First-principles data

PbMg8Cd7Se8S8 [#8] was studied in HSEsol, where its calculated bandgap energy equals 2.03 eV.

Within HSE, MoBe16Sn7Ge8As32 [#81] is found to have a calculated bandgap energy of 1.18 eV.

Ba2HgO3 [R-3m] was studied in evGW0, where its calculated bandgap energy equals 4.46 eV.

orthorhombic silicon disulfide was studied in r²SCAN, where its calculated bandgap energy equals 3.30 eV.